formula  functional  remark  harmonic ΔG_ads at 200 °C, 10 Pa [eV]  harmonic ΔG_ads at 300 °C, 10 Pa [eV]  harmonic ΔG_ads at 400 °C, 10 Pa [eV]
Mo(110) with adsorbed BHBr₂  optB88-vdW//rev-vdW-DF2  the same calculation in rev-vdW-DF2 missed its lab check on binding energies; some starts fell apart, so it may be short-lived  -1.40  -1.13  -0.87